r2SCAN meta-GGA gives an O atom (bonded to 2 Ga and 1 Zn at 1.83 to 1.99 Å) (the lower in coupling of 2 such) in a-InGaZnO$_4$ at a low density of 4.75 g/cm³ (quenched sample no. 1, free of defects) (remark: such values missed their lab check; a learned potential made the glass) a ¹⁷O C_Q of 4.77 MHz and an EFG asymmetry parameter η of 0.24.
r2SCAN meta-GGA gives an O atom (bonded to 1 In, 1 Ga and 2 Zn; to 1 In, 1 Ga and 1 Zn without the defect; 3.01 Å from the defect) at interstitial H (charge +1; as a hydroxyl; nearest metals Zn at 2.4 Å, Zn at 2.5 Å, Zn at 2.6 Å, In at 2.8 Å and In at 3.6 Å) in In-Ga-Zn oxide (amorphous, 4:2:3 metal atomic ratio) (remark: such values missed their lab check; a learned potential made the glass; includes a lasting rearrangement of the glass) a ¹⁷O C_Q of 2.68 MHz and an EFG asymmetry parameter η of 0.49.